First-principles data

formula & space group & functional & atomic volume [Å^3/atom] \\
\hline
AgInTeSe & I2$_{1}$2$_{1}$2$_{1}$, no. 24 & r²SCAN+rVV10 & 30.4 \\
ZnInAsSe & P$\bar{4}$m2, no. 115 & r²SCAN+rVV10 & 25.5 \\
Ca$_{3}$V$_{2}$Si$_{4}$O$_{14}$ & C2/c, no. 15 & r²SCAN+U & 11.8 \\
TbCoSn$_{2}$ & P2$_{1}$/m, no. 11 & r2SCAN & 22.1 \\
Fe2Co3Ge & P-3m1 & r2SCAN & 11.6 \\
Be$_{4}$Te$_{3}$Se & P$\bar{4}$m2, no. 115 & r²SCAN+rVV10 & 21.0 \\
δ-potassium hexafluoroaluminate & - & r2SCAN & 15.6 \\
SrCaO2 & P4/mmm & r2SCAN & 15.6 \\